Calculations on monoclinic TiTaO4 (#14) with DFT-PBEsol yield a near-Fermi-level density of states (DOS, window half-width ≈ 0.4 eV) of 0.510 states/eV per atom, a near-EF spin polarization of 51.41 % and a max. atomic spin moment ms of 0.639 Bohr magnetons.
Calculations on MoC2 (P6/mmm) (on the lattice of MoB2) with DFT-HSE06 yield a near-Fermi-level density of states (DOS, window half-width ≈ 0.2 eV) of 0.578 states/eV per atom and an average Fermi velocity of 7.520 10⁵ m/s.
With r2SCAN+D3(BJ), we obtain for monoclinic C28H18N2O2 (#14) (under 3 GPa) a lowest ω_opt(Γ) (< 0 if imaginary) of 25.76 cm^-1.
With DFT-HSE06, we obtain for tetragonal BaCdO2 (#129) (fixed BaZnO2 cell) a calculated Eg of 3.08 eV.
With r2SCAN+rVV10, we obtain for cubic TiCoSi (#216) a near-Fermi-level density of states (DOS, window half-width ≈ 0.2 eV) of 1.789 states/eV per atom and an average Fermi velocity of 1.625 10⁵ m/s.
With r2SCAN+D3(BJ), we obtain for triclinic C4H4O2 (#2) (under 1 GPa) (remark: doubtful) an electron effective mass m* of 2.92 m_e.
Calculations on tetragonal CsCd4Bi3 (#123) with DFT-r2SCAN yield a near-Fermi-level density of states (DOS, window half-width ≈ 0.2 eV) of 0.107 states/eV per atom.
With LC-ωPBE, we obtain for monoclinic BiAs7Se12 (#6) a calculated lowest direct band-gap energy E_dir of 4.796 eV.
Calculations on K2VCl3F (Immm) (spins alternating (001) planes) with DFT-PBEsol yield a volume per atom of 22.5 Å3/atom.
Calculations on SbGaS2Se (Cm) with DFT (LDA) (remark: doubtful: it includes the strain energy of another functional's geometry) yield a formation energy of -0.34 eV/atom.
Calculations on CrFe2Ni9 (P4/mmm) with MGGAC yield a calculated Eg of 0.00 eV.
With PET-OMat-S (machine-learned potential), we obtain for tetragonal Ba2AgTl4Al3 (#115) an elastic stiffness coefficient c44 of 12.56 GPa, a VRH Poisson's ratio of 0.336, a polycrystalline longitudinal elastic wave velocity vl of 2.679 km/s, a transverse acoustic velocity vT in polycrystalline form of 1.332 km/s and a Debye temperature (elastic) of 145.6 K.
With DFT-PBEsol, we obtain for orthorhombic Zn8SeTe7 (#42) a formation energy of -0.42 eV/atom.
With SevenNet-0 (machine-learned potential), we obtain for tetragonal NbNi4 (#87) (remark: without LO-TO splitting) a top zone-centre optical mode of 240 cm^-1.
With HSE06+BSE, we obtain for AgRbK2Cl4 (P2/m) a lowest direct exciton binding energy of 1.471 eV, a spectral reflectance at 589 nm of 7.952 % and a 589 nm refractive index of 1.786.
With HSE06+D3(BJ), we obtain for trigonal Nb3S5Se (#156) (fixed Re3S5Se cell) a near-Fermi-level density of states (DOS, window half-width ≈ 0.2 eV) of 0.589 states/eV per atom.
With MGGAC, we obtain for trigonal GaAl2As3 (#156) (ε_biax = +1.2% in the (0001) plane) a hole effective mass (harmonic mean over directions) of 0.304 m_e.
With SevenNet-l3i5 (machine-learned potential), we obtain for tetragonal CdSc2Zr (#123) a Voigt–Reuss–Hill shear modulus of 19.31 GPa, an E_Hill of 51.38 GPa, an elastic stiffness coefficient c11 of 74.39 GPa, an elastic stiffness coefficient c12 of 33.63 GPa, an elastic stiffness coefficient c13 of 44.50 GPa and an elastic stiffness coefficient c33 of 60.94 GPa.
With DFT-HSE06, we obtain for hexagonal Pd2BiTe (#187) an elastic stiffness coefficient c13 of 75.51 GPa, an elastic stiffness coefficient c33 of 159.0 GPa, an elastic stiffness coefficient c44 of 30.57 GPa, a VRH Poisson's ratio of 0.385, a polycrystalline longitudinal elastic wave velocity vl of 3.650 km/s and a transverse acoustic velocity vT in polycrystalline form of 1.578 km/s.
Calculations on orthorhombic AgCu2GaS4 (#31) (-1% uniaxial deformation along [001]) with DFT-r2SCAN yield a volume per atom of 19.2 Å3/atom.
With DFT-PBEsol, we obtain for monoclinic BaSiP2O8 (#12) (ε_biax = -1.6% in the (001) plane) (remark: doubtful) a hole effective mass (harmonic mean over directions) of 2.228 m_e.
Calculations on tetragonal TaPt2Al3 (#123) with PET-OMat-S (machine-learned potential) yield a formation energy of -0.70 eV/atom.
With DFT-HSE06, we obtain for RuPtP (F-43m) a calculated Eg of 0.00 eV.
With HSE06+D3, we obtain for rhombohedral As2S2Se (#160) (+1% biaxial (0001) strain at constant perpendicular cell length) an electron effective mass m* of 0.19 m_e.